Crystal, Case, Functional, Remark, Result
ZnEt2 adsorbed on bare amorphous HfO2, "coverage 0.84 per nm², intact", r2SCAN+rVV10, "one small patch, and a learned potential made the glass; at best metastable, as a reacted form is lower in r2SCAN+rVV10", deformation energy of the surface 0.95 eV; deformation energy of the adsorbate 1.46 eV; interaction energy of the deformed adsorbate and surface -4.20 eV; nonlocal dispersion term of the adsorption energy -0.50 eV
bare Rh(111), "band of the Rh-H stretch of RhH bonded to 9 Rh and Si (one mode per cell) at the reacting site before the step SiH2Cl* → SiH2* + Cl* (earlier: SiH2Cl2 dissociates at its bond to Cl), 1.0 nm² cell", r2SCAN+rVV10, not checked against measurements, "infrared intensity (per cell, field normal to the surface) 3.9 km/mol"